First-principles data

rhombohedral MnPt₂Al₄ in R3̄m, neutral manganese on the aluminum site (MnAl) (11-fold site), 28-atom cell by r²SCAN => mean outward shift of the defect site's first shell of neighbours 0.006 Å, largest shift of a host atom 0.082 Å
tetragonal Nb₈Pd in I4/mmm, neutral palladium on the niobium site (PdNb) (8-fold site), 27-atom cell by r²SCAN => mean outward shift of the defect site's first shell of neighbours 0.006 Å, largest shift of a host atom 0.082 Å